Computed values

Compound	System	Theory	Remark	C 1s binding energy (referenced to the vacuum level of the adsorbate-free surface, calibrated to one measured line) [eV]
hydroxylated (001) face of monoclinic-phase HfO$_{2}$ bearing 7.6 bridging OH groups per square nanometer	C atom (bonded to H, O and 2 C) of intact adsorbed iPrOH, coverage 0.95 per nm²	r²SCAN ΔSCF on r²SCAN+rVV10 geometries	its lab check passed, but had no case like this	292.09